Simulation summary

crystal	system	functional	remark	result
β-Si3N4(0001) with 6.0 NH2 and 6.0 NH per nm²	etch step (*N)SiF3 + HF(g) + HF(g) → *NH + HF(g) + SiF4(g) (HF breaking the last Si-N back bond, with a second HF as the proton's relay; once the site has reacted with 2 HF; the site also has a dative bond), 1.50 nm² cell	r²SCAN+rVV10	the reference surface relaxed to a lower form; the saddle covers only a later part of the step	ZPE(TS) − ZPE(separated reactants) 0.14 eV
amorphous GeO2	reaction Ge-O + HBr → Ge-Br + H-O of one molecule with one Ge-O bond, at one 1.75 Å bond picked as typical, with the attacked Ge bonded to 4 O, and the leaving O to 2 Ge at an angle of 135° to the bond	r²SCAN+rVV10	a learned potential made the glass; other bonds change too; the highest of 2 saddles; rough, as the saddle's unstable mode wasn't resolved; the attacked bond doesn't fully break	ZPE(TS) − ZPE(free gas) − ZPE(empty glass) 0.15 eV
non-crystalline Zn2SiO4	reaction Si-O + CH3OH → Si-OCH3 + H-O of one molecule with one Si-O bond, local environment of one typical 1.62 Å bond: 4 O around the attacked Si, 1 Si and 2 Zn around the leaving O, whose remaining bonds make 120° and 141° with that bond	r²SCAN+rVV10	a learned potential made the glass; other bonds change too; rough, as the saddle's unstable mode wasn't resolved; leaves out any barrier to the bond's final parting	ZPE(TS) − ZPE(free gas) − ZPE(empty glass) 0.08 eV
silicon-rich hydrogenated amorphous silicon nitride (SiN:H) with 13% H (modelled as Si52N56H16)	reaction Si-H + H2 → Si-H + H2 of one molecule with one Si-H bond, at one 1.46 Å bond picked as typical, with the attacked Si bonded to 1 H, 2 N and 1 Si, and the leaving H to 1 Si	r²SCAN+rVV10	the glass is a bond-switching model; other bonds change too	ZPE(TS) − ZPE(free gas) − ZPE(empty glass) 0.11 eV